HSE06 run on C10H8Cl2CoN2 (P-1) finished: theoretical Eg^dir = 3.25 eV
r2SCAN run on La2MgPd2 intermetallic (P4/mbm) finished: (ρλ)_max (worst transport axis) = 21.7 ×10⁻¹⁶ Ω m²
r2SCAN run on LiPrSn intermetallic (P6_3mc) finished: CIELAB lightness = 73, a* coordinate in CIELAB color space = 3, color parameter b* = 8, metric chroma C*ab = 8
r²SCAN+rVV10 run on barium promethium protactinium arsenide Ba2PmPaAs4 (P2/m) finished: electron effective mass = 0.36 m_e